r²SCAN-D4/SMD//B3LYP-D4 gives the Ga(OH)₂(H₂O)-AsH₂ + HO₂⁻ reaction in aqueous solution (Ga–As bond oxidation, GaAs cluster model) (microsolvated by 3 additional H2O, c(etchant) = 1 mol/L, oxidation in multiple steps) (remark: this method missed its lab check; includes the metal's uptake of water; the metal may hold too few waters) a reactant-complex free energy at 25 °C, referenced to the free reactants of -48.5 kJ/mol, a Gibbs energy of the first transition state relative to the separated reactants (As-O forms, O-O breaks and 2 H transfers, 25 °C) of 2.5 kJ/mol, a Gibbs energy of the first intermediate relative to the separated reactants (with the bond whole and no new group other than water on the metal after the oxidant has split, 25 °C) of -298.7 kJ/mol, a G_rel(TS2) at 25 °C (Ga–O bond making, isolated reactants = 0) of -270.6 kJ/mol, a Gibbs energy of the second intermediate relative to the separated reactants (with the bond whole and a new group other than water on the metal after the oxidant has split, 25 °C) of -277.5 kJ/mol and a Gibbs free energy of the third transition state (Ga–As cleavage with 2 H transfers) relative to the separated reactants at 25 °C of -267.8 kJ/mol.
PBE0-D3(BJ)/SMD//B3LYP-D4 gives the aqueous cleavage of the Si-O bond of Si(OSiH3)3-OH (a cluster model of SiO2) by NH3 (3 further explicit waters, etchant at 1 mol/L, associative path) (remark: this method missed its lab check) a reactant-complex free energy at 25 °C, referenced to the free reactants of 6.4 kJ/mol, a free energy of the Si–N bond-forming transition state TS1 relative to the isolated reactants at 25 °C of 58.9 kJ/mol, a ΔG of the first intermediate (adduct) vs. separated reactants at 25 °C of 47.1 kJ/mol, a G_rel(TS2) at 25 °C (Si–O bond making, isolated reactants = 0) of 87.7 kJ/mol, a relative Gibbs energy of the adduct INT2 (25 °C, separated reactants as zero) of 81.9 kJ/mol and a relative free energy of TS3 (3 H transfers, 25 °C, isolated reactants = 0) of 100.6 kJ/mol.